Q: What does DFT-LDA give for cinnabar (HgS) in P3₂21?
A: The formation energy is -0.28 eV per atom.
Measurements on it find a formation enthalpy of -58.2 kJ/mol, or -0.302 eV/atom (α (cinnabar), 298 K).

Q: What does DFT-LDA give for Y₂ZnSi₂ in Immm?
A: The formation energy is -0.70 eV per atom.

Q: What does DFT (PBEsol) give for In₄BPAs₄ in Imm2?
A: The formation energy is 0.04 eV per atom.

Q: What does DFT (PBEsol) give for MgCd7S8 in P3m1?
A: The formation energy is -0.74 eV per atom.

Q: What does DFT (PBEsol) give for Hf₂N₂O in C2/m?
A: The formation energy is -2.22 eV per atom.

Q: What does r²SCAN+rVV10 give for Cd₂Mg₃SSe₄ in R3m (remark: doubtful: it includes the strain energy of another functional's geometry)?
A: The formation energy is -1.18 eV per atom.

Task: estimate the DFT (PBEsol) result for YHfAs in P4/nmm.
Answer: formation energy -0.99 eV per atom

Task: estimate the PET-OMat-S (machine-learned potential) result for HfScInAl in I4/mmm.
Answer: formation energy -0.31 eV per atom

Task: estimate the DFT-LDA result for BeZnSnSiAs₄ in I4̄.
Answer: formation energy -0.15 eV per atom

Task: estimate the SevenNet-0+D3(BJ) (machine-learned potential) result for CuAgSe₄O₁₀ in P1̄.
Answer: formation energy -0.68 eV per atom

Q: What does HSE06 hybrid DFT give for Ag₃AuSn₂ in P3̄m1?
A: The formation energy is 0.07 eV per atom.

Task: estimate the DFT (PBEsol) result for Rb₃MoO₃F₃ in R3.
Answer: formation energy -2.48 eV per atom

Task: estimate the SCAN+rVV10 result for Mg₂CdZn₃Te₆ in P3m1.
Answer: formation energy -0.60 eV per atom

Task: estimate the DFT (PBEsol) result for Y₅ScSe₃S₃ in Cm.
Answer: formation energy -1.99 eV per atom

Task: estimate the DFT (PBEsol) result for NaSnGaF₆ in P312.
Answer: formation energy -2.55 eV per atom

Q: What does optB88-vdW give for InNbCu₄ in F4̄3m (remark: doubtful: a missing or small moment may come from starting with too little spin, or none)?
A: The formation energy is 0.14 eV per atom.